First-principles data

Formula & Space group & System & Functional & Remark & Net magnetic moment [μB/atom] & measured \\
\hline
hexagonal Ni6AuHg & P-6m2 & biaxially strained by +2.25% in the (11-20) plane & PBEsol & - & 0.31 & - \\
CuH4CoO4 & P-1 & +1.6% uniaxial strain along [100], other dimensions held & rVV10 & - & 0.40 & - \\
B2 AuMn & Pm-3m & - & PBE & not the ground state & 2.08 & - \\
orthorhombic MnCoPd2 & Pmmm & uniaxially strained by +1% along [001] & PBE & - & 1.59 & - \\
LaFeO3 & P3m1 & on the lattice of LaScO3 & PW91+U & - & 1.00 & unstrained LaFeO3 (orthorhombic perovskite, Pnma): saturation moment per atom = 0.0088 μB (single crystal, in a saturating field, weak ferromagnetic moment of canted antiferromagnet) \\
cubic Ni3PF12 & Im-3m & - & PBE+U & - & 0.31 & - \\
rutile MnF2 & P42/mnm & - & PBE+U & not the ground state & 1.67 & - \\
GeCr2SiS6 & R3 & - & revPBE & not the ground state & 0.60 & - \\